Within LAK with a full core hole on r²SCAN geometries, an O atom (of a hydroxyl; neighbours In at 2.20 Å (which has 6 O), In at 2.24 Å (5 O), In at 2.26 Å (5 O); H at 0.980 Å; 0.98 Å from the defect) at interstitial H (charge +1; as a hydroxyl; nearest metals Zn at 2.5 Å, Ga at 2.6 Å, In at 2.6 Å, In at 2.7 Å and In at 2.7 Å) in amorphous In-Ga-Zn-O (In:Ga:Zn = 2:3:1) (remark: such values missed their lab check; a learned potential made the glass) is found to have a shift of the onset of the O K-edge absorption (relative to the same atom without the defect) of 2.38 eV and a shift of the centroid of the O K-edge absorption (relative to the same atom without the defect) of 0.99 eV.
An O atom (neighbours Zn at 1.99 Å (which has 4 O), In at 2.04 Å (4 O), In at 2.10 Å (5 O); 2.31 Å from the defect) at an O vacancy (charge +2; the missing O was bonded to 2 In, 1 Ga and 1 Zn; nearest metals In at 2.3 Å, Zn at 2.4 Å, In at 2.4 Å, Ga at 2.7 Å and Zn at 3.2 Å) in a-InGaZnO4 cooled at a rate of 3 × 10¹² K/s was studied in r²SCAN with half a core hole (remark: such values missed their lab check; a learned potential made the glass), where its shift of the onset of the O K-edge absorption (relative to the same atom without the defect) equals -0.89 eV and its shift of the centroid of the O K-edge absorption (relative to the same atom without the defect) equals -0.27 eV.